compound	space group	system	method	remark	result
Al3Ag7	Pm, monoclinic	Au-on-Ag substitution (AuAg) (site 3 of 7), 1 out of 28	r²SCAN	doubtful	density of states within about 0.4 eV of the Fermi level 0.237 states/eV per atom
cubic Laves phase Cr2Nb	-	Pb-on-Cr substitution (PbCr), 1 out of 16	HSE	-	density of states within about 0.4 eV of the Fermi level 0.582 states/eV per atom
A15 IrMo3	-	Sn-on-Ir substitution (SnIr), 1 out of 8	GGA-PBEsol	-	density of states within about 0.4 eV of the Fermi level 0.997 states/eV per atom
Rh2SmSi2	Fmmm, orthorhombic	-	PBEsol+U	doubtful: the run may have ended in a false, metastable or unconverged electronic or spin state	density of states within about 0.4 eV of the Fermi level 0.405 states/eV per atom; spin polarisation near the Fermi level 13.53 %
WTiSi	Pnma, orthorhombic	-	vdW-DF-cx	-	density of states within about 0.4 eV of the Fermi level 0.483 states/eV per atom
AuBaGe	P2_13, cubic	Cd-on-Au substitution (CdAu), 1 out of 8	r2SCAN+rVV10	-	density of states within about 0.4 eV of the Fermi level 0.442 states/eV per atom
Sn2Si5C	Pm	Al substituting for C, 1 in 4	GGA-PBEsol	-	density of states within about 0.4 eV of the Fermi level 0.225 states/eV per atom
Bi3Yb4	I-43d, cubic	-	GGA-PBEsol	doubtful	density of states within about 0.4 eV of the Fermi level 8.672 states/eV per atom
Sb5Se8	F-43m, cubic	Te-on-Se substitution (TeSe) (3-fold site), 1 out of 32	rev-vdW-DF2	doubtful: the cells may differ in a second way, such as a distortion that only some of them made, so their differences needn't come from the stated change	density of states within about 0.4 eV of the Fermi level 0.239 states/eV per atom
TaHf4Se10	P-3m1, trigonal	Bi-on-Hf substitution (BiHf) (site 1 of 2), doped with 25% bismuth	r2SCAN-L	-	density of states within about 0.4 eV of the Fermi level 0.301 states/eV per atom
PdCa3Ba	Pm-3m, cubic	neutral interstitial B atom (B_i), simulation box of 40 atoms	HSE	-	density of states within about 0.4 eV of the Fermi level 0.727 states/eV per atom
diamond-cubic germanium	Fd-3m, cubic	substitutional S (SGe), 1 out of 54	vdW-DF2	-	density of states within about 0.4 eV of the Fermi level 0.105 states/eV per atom